DFT results

BEEF-vdW predicts that Cu3AsS4 in P-43m (+2% biaxial strain in the (111) plane, other dimensions held) has a density of states within about 0.2 eV of the Fermi level of 0.484 states/eV per atom, an energy relative to the unstrained cell of 6.779 meV/atom and a mean in-plane stress, positive in tension of 2.792 GPa. rev-vdW-DF2 predicts that ScTe$_{3}$ in Cmcm has a density of states within about 0.2 eV of the Fermi level of 0.298 states/eV per atom. HSE03 gives Ca$_{6}$In$_{2}$O in Fm$\bar{3}$m (biaxially strained by +2% in the (110) plane, cell otherwise fixed) a density of states within about 0.2 eV of the Fermi level of 0.928 states/eV per atom, an energy relative to the unstrained cell of 5.802 meV/atom and a mean in-plane stress, positive in tension of 1.598 GPa. OFR2 gives IrRuZnGa in F$\bar{4}$3m (under biaxial strain of -2% in the (110) plane) a density of states within about 0.2 eV of the Fermi level of 0.903 states/eV per atom and a mean Fermi velocity of 4.426 10⁵ m/s. DFT (r2SCAN) gives Na$_{5}$CuN$_{2}$ in I4/mmm (-0.5% uniaxial strain parallel to [001]) a density of states within about 0.2 eV of the Fermi level of 0.377 states/eV per atom, an energy relative to the unstrained cell of 0.215 meV/atom and a uniaxial stress, positive in tension of -0.616 GPa. DFT (r2SCAN) gives Cd$_{2}$HgSSe$_{2}$ in P$\bar{3}$m1 a density of states within about 0.2 eV of the Fermi level of 0.312 states/eV per atom. DFT-PBEsol predicts that TiCo2IrSi5 in P3m1 (-1% biaxial strain in the (0001) plane) has a density of states within about 0.2 eV of the Fermi level of 0.566 states/eV per atom, an energy relative to the unstrained cell of 2.110 meV/atom and a mean in-plane stress, positive in tension of -1.550 GPa. rVV10 predicts that BaVMnP2 in I-4m2 (remark: doubtful) has a density of states within about 0.2 eV of the Fermi level of 0.582 states/eV per atom, a spin polarisation near the Fermi level of -38.51 %, a shear modulus (Hill average) of 35.87 GPa, a Young's modulus (Hill average) of 89.82 GPa, an elastic constant C11 of 89.05 GPa and an elastic constant C12 of 36.52 GPa.